1. AgMnSnS₄ [Imma, #74], (011) facet, terminated by half a plane of Sn over Ag, from the bulk band edges: HSE06 ionization potential 5.91 eV
2. cubic K3Sb [Fm-3m], Te on Sb's site: HSE06 transition level above valence band (+1/0) 1.46 eV, transition level below conduction band (+1/0) 0.01 eV